Crystal & System & Theory & Remark & Result \\
\hline
reaction Rh(CH2CHCHCH2)(Cp)* + O* → Rh(CH2CHCHCH2)* + cyclo[CH(O)CHCHCHCH]* on Rh(211) & - & harmonic transition-state theory on optB88-vdW//rev-vdW-DF2 & the same calculation in rev-vdW-DF2 missed its lab check on barriers; the path may rise further; a much lower path may exist; only an estimate, as no saddle converged & log10 of the forward rate coefficient in s⁻¹ per surface site at 200 °C, for unit coverages of the reactants -18.2; log10 of the forward rate coefficient in s⁻¹ per surface site at 300 °C, for unit coverages of the reactants -13.0; log10 of the forward rate coefficient in s⁻¹ per surface site at 400 °C, for unit coverages of the reactants -9.4; log10 of the reverse rate constant in s⁻¹ at 300 °C, per site at unit coverages -14.4 \\
the reaction Ru(acac)2(CO)2* → Ru(CH3C(O)CHC(CH2)O)(acac)(CO)2* + H* on Ru(0001) precovered with 15.7 Zn per nm² & 1.59 nm² cell, acac: acetylacetonate & harmonic transition-state theory on r2SCAN+rVV10//rev-vdW-DF2 & the same calculation in rev-vdW-DF2 missed its lab check on clean surfaces' barriers; may be too fast, as any rise to the separated fragments isn't counted & base-10 logarithm of the forward reaction rate constant in s⁻¹ at 200 °C -0.3; base-10 logarithm of the forward reaction rate constant in s⁻¹ at 300 °C 1.8; base-10 logarithm of the forward reaction rate constant in s⁻¹ at 400 °C 3.4; log₁₀ of the surface reaction probability per collision from the gas phase at 300 °C -11.3 \\